When a Ga atom (bonded to 4 O; 3.80 Å from the defect) at interstitial H (charge -1; as a hydroxyl; nearest metals Zn at 2.6 Å, In at 2.6 Å, In at 2.7 Å, Ga at 3.0 Å and In at 3.4 Å) in amorphous InGaZnO4 cooled from the melt at 270 K/ps is calculated with r²SCAN (remark: such values missed their lab check; a learned potential made the glass; metals trap two of the electrons, and in HSE06 such forms are almost never as stable as charge +1), the quadrupole coupling C_Q of ⁷¹Ga is -15.4 MHz and the field-gradient asymmetry η is 0.29.